DFT results

LAK on r2SCAN geometries predicts that a Ga atom (bonded to 4 O; 3.58 Å from the defect) at interstitial H (charge -1; as H on metal; nearest metals In at 1.8 Å, In at 2.3 Å, Ga at 3.2 Å, Zn at 3.5 Å and Ga at 3.5 Å) in low-density a-InGaZnO4 model with ρ = 5.53 g·cm⁻³ (remark: such values missed their lab check; a learned potential made the glass; usually not the lowest form at this charge) has a NQCC C_Q for Ga-71 of -9.3 MHz.